Calculated properties

| Compound | Space group | System | Theory | Remark | Result |
|---|---|---|---|---|---|
| Hf3TaO | Pm-3m | +4.5% uniaxial strain along [110] | DFT (LDA) | - | lowest ω$_{opt}$(Γ) (< 0 if imaginary) 103.0 cm^-1 |
| K$_{2}$LiNaS$_{4}$Zn$_{2}$ | C222 | - | DFT (r2SCAN) | - | lowest ω$_{opt}$(Γ) (< 0 if imaginary) 67.36 cm^-1; mean electronic dielectric constant ε$_{∞}$ 4.099; orientationally averaged refractive index in the long-wavelength limit 2.025 |
| Ir$_{4}$SSb$_{4}$Se$_{3}$ | R3 | - | PET-OMAD-S (machine-learned potential) | - | lowest ω$_{opt}$(Γ) (< 0 if imaginary) 95.36 cm^-1 |
| AlO$_{4}$W | Cmmm | +2% biaxial strain in the (001) plane | PET-OMAD-S (machine-learned potential) | - | lowest ω$_{opt}$(Γ) (< 0 if imaginary) 155.7 cm^-1 |
| Sr2MgZn | P4/mmm | - | PET-OMat-S (machine-learned potential) | - | lowest ω$_{opt}$(Γ) (< 0 if imaginary) 73.72 cm^-1 |
| W3Se4Te2 | P-3m1 | on the lattice of Zr3Se4Te2 | r2SCAN+rVV10 | - | lowest ω$_{opt}$(Γ) (< 0 if imaginary) 10.89 cm^-1 |
| BaGe$_{2}$Sn$_{2}$ | I4/mmm | - | PET-OMat-S (machine-learned potential) | - | lowest ω$_{opt}$(Γ) (< 0 if imaginary) 57.27 cm^-1 |
| GeN$_{2}$SiV$_{4}$ | P$\bar{6}$m2 | - | DFT-PBEsol | - | lowest ω$_{opt}$(Γ) (< 0 if imaginary) 110.0 cm^-1; phonon-limited in-plane resistivity ρ$_{ab}$ at 300 K 33.51 μΩ-cm; ρ$_{ph}$(300 K) along c 55.94 μΩ-cm; electron-phonon interaction constant lambda 0.876; electron mean free path (EMFP) at 300 K 2.273 nm |
| MoNb$_{2}$Ru | P4/mmm | - | vdW-DF2 | - | lowest ω$_{opt}$(Γ) (< 0 if imaginary) 128.8 cm^-1 |
| HgMgS$_{3}$Zn | Pmm2 | - | DFT-PBEsol | - | lowest ω$_{opt}$(Γ) (< 0 if imaginary) 25.63 cm^-1 |
| Nb$_{2}$O$_{8}$Pb$_{3}$ | R$\bar{3}$m | on the lattice of Ba3Nb2O8 | MACE-MPA-0 (machine-learned potential) | - | lowest ω$_{opt}$(Γ) (< 0 if imaginary) -42.81 cm^-1 |
| BaNiSbSn | Cmcm | - | DFT (r2SCAN) | - | lowest ω$_{opt}$(Γ) (< 0 if imaginary) 44.60 cm^-1 |
| CaF$_{4}$Pb | I4$_{1}$/amd | - | DFT (r2SCAN) | - | lowest ω$_{opt}$(Γ) (< 0 if imaginary) 82.84 cm^-1 |
| ordered Ga$_{0.4}$Al$_{0.6}$N | I4/mmm | at 4 GPa | DFT-PBEsol | - | lowest ω$_{opt}$(Γ) (< 0 if imaginary) 146.5 cm^-1; direction-averaged lattice contribution to the thermal conductivity at 300 K 27.43 W/(m K); lattice thermal conductivity perpendicular to the c axis at 300 K 30.16 W/(m K); κ$_{l}$,avg (300 K, no isotope scattering) 27.61 W/(m K) |
| As$_{3}$Ga$_{2}$In$_{2}$Sb | P3m1 | at 0.5 GPa | SevenNet-0 (machine-learned potential) | - | lowest ω$_{opt}$(Γ) (< 0 if imaginary) 27.87 cm^-1 |
| A15 SnV$_{3}$ | - | -1.5% uniaxial strain along [110] | DFT (r2SCAN) | - | lowest ω$_{opt}$(Γ) (< 0 if imaginary) 89.92 cm^-1 |
| AuMnSb | P4/nmm | - | MACE-MPA-0 (machine-learned potential) | not the ground state | lowest ω$_{opt}$(Γ) (< 0 if imaginary) -43.32 cm^-1 |
| FeMn$_{5}$ | P$\bar{6}$2m | +2.25% shear strain between [11-20] and [1-100] | PET-OMat-S (machine-learned potential) | - | lowest ω$_{opt}$(Γ) (< 0 if imaginary) 154.6 cm^-1 |
| Al5AsSb4 | Cm | - | DFT-PBEsol | - | lowest ω$_{opt}$(Γ) (< 0 if imaginary) 56.72 cm^-1 |
| AgGa$_{2}$Y$_{3}$ | P4/mmm | - | PET-OMat-S (machine-learned potential) | - | lowest ω$_{opt}$(Γ) (< 0 if imaginary) 71.62 cm^-1 |
| Ru$_{5}$W$_{3}$ | P$\bar{6}$m2 | - | PET-OMAD-S (machine-learned potential) | - | lowest ω$_{opt}$(Γ) (< 0 if imaginary) 48.23 cm^-1 |
| GeNV$_{2}$ | P6$_{3}$/mmc | on the lattice of Ti2GeN | DFT-PBEsol | - | lowest ω$_{opt}$(Γ) (< 0 if imaginary) 60.34 cm^-1 |
| Zr2Co | I4/mmm | - | hybrid DFT (HSE06) | - | lowest ω$_{opt}$(Γ) (< 0 if imaginary) 149.2 cm^-1 |
| In$_{2}$OSi | I$\bar{4}$2d | - | DFT (r2SCAN) | - | lowest ω$_{opt}$(Γ) (< 0 if imaginary) 63.61 cm^-1 |